{"compound": "silicon carbodiimide nitride (Si2CN4)", "space_group": "Aea2", "system": "La-for-Si substitution", "method": "HSE06", "remark": "this charge state isn't settled", "closest lanthanum–nitrogen distance, charge state -1 [Å]": 2.32, "displacement of La from the lattice site in charge state -1 [Å]": 1.03, "closest lanthanum–nitrogen distance, charge state -3 [Å]": 2.19, "displacement of La from the lattice site in charge state -3 [Å]": 1.05}